PtGeS in No. 29
functional: r²SCAN
computed Kane energy of the transition across the least direct gap: 0.86 eV